DFT results

2H-GeSi
functional: HSE06+D3
static dielectric constant: 12

SrICl (space group Pnma, orthorhombic)
functional: r2SCAN+rVV10
density: 4.53 g/cm³
energy above competing phases: -34 meV/atom
cohesive energy: 4.04 eV/atom
observed: SrICl (phase not stated): density = 4.1 g/cm³ (Eu2+-doped)

Au2Sn (space group Pnma, orthorhombic)
functional: r²SCAN
density: 13.63 g/cm³
energy above competing phases: 52 meV/atom
cohesive energy: 3.40 eV/atom
states at Fermi level: 0.32 per eV per atom

Lu3MnPd8Sn4 (space group Pm-3m, cubic)
functional: r²SCAN
density: 10.99 g/cm³
energy above competing phases: 13 meV/atom
cohesive energy: 4.67 eV/atom
states at Fermi level: 0.41 per eV per atom